Simulation summary

HgZnTe2 (I-42d)
functional: phonons at Γ and the response to a field (r2SCAN)
static dielectric constant used in AMSET: 16.4
effective polar optical phonon energy: 14 meV

Zn<sub>2</sub>Pt<sub>2</sub>SnO<sub>8</sub> (Pnnm), no spin
functional: r²SCAN
ΔH<sub>f</sub>: -1.21 eV atom⁻¹

BeGaBO<sub>4</sub> (I2<sub>1</sub>2<sub>1</sub>2<sub>1</sub>), (101) surface
functional: r²SCAN
E<sub>surf</sub>: 0.67 J/m2

Ca<sub>5</sub>Ir<sub>3</sub>O<sub>12</sub> (P-62m)
functional: r²SCAN
mean absorption cross section per unit volume of a small sphere in water at wavelengths from 400 to 700 nm: 7.3 μm² per μm³

Cd<sub>2</sub>ZnSe<sub>3</sub> (Imm2)
functional: r2SCAN+rVV10
cell volume per atom: 26.2 Å³ per atom

Li<sub>2</sub>ZnGeO<sub>4</sub> (Pmn2<sub>1</sub>)
functional: PBEsol
ΔH<sub>f</sub>: -1.92 eV atom⁻¹

NiCuP4 (P2/m), spin-orbit: if heavy
functional: r²SCAN
r2SCAN resistivity of a square wire of width 8 nm at 300 K, including any spin-orbit correction: 26.8 uOhm cm

Ti<sub>2</sub>Nb<sub>2</sub>C<sub>3</sub>Cl<sub>2</sub> (R3m)
functional: vdW-DF3-opt2
cell volume per atom: 13.4 Å³ per atom